First-principles data

| Compound | Symmetry | System | Theory | Density of electronic states g(E) within roughly 0.4 eV on either side of the Fermi level [states/eV per atom] |
|---|---|---|---|---|
| fluorite-type CoSi2 | Fm-3m | point defect Al_Co, substitution level 1/8 | r²SCAN+rVV10 | 0.233 |